Simulation summary

compound	space group	case	method	result	measured
NiAgIn2	P2/m	-	MACE-MPA-0 (machine-learned potential)	bulk modulus 73 GPa	-
orthorhombic Os₂Si₃	Pbcn	(001) biaxial strain, ε = +1.5%	PBE0@PBE	calculated smallest direct gap 2.499 eV	unstrained Os2Si3 (Ru2Si3 type, orthorhombic, Pbcn): band gap 2.3 eV (300 K, direct)